Crystal  Space group  Case  Method  Cleavage energy [J/m²]
ReMoS₂Se₂  C2/m  2D form, 2 layers  PBE+D3(BJ)  0.57
ZrSn₂Se₆  C2/m  2D form, 1 layer  PBE+D3(BJ)  0.37